When AuVS2 (R-3m, no. 166) (under 20 GPa pressure) is calculated with revTPSS, the density of states within about 0.2 eV of the Fermi energy is 0.350 states/eV per atom and the average Fermi velocity is 4.123 10⁵ m/s.